| Formula | Symmetry | Theory | Site-projected magnetic moment of Co [μ_B] |
|---|---|---|---|
| CoPd<sub>2</sub> | No. 12 | r²SCAN | 2.26 |